Calculated properties

Mg₃Ni₂O₆ (C2) | DFT-r2SCAN | largest altermagnetic splitting 0.33 eV | mean altermagnetic splitting 0.070 eV | lead of the best altermagnetic order over the best other 2.3 meV per magnetic atom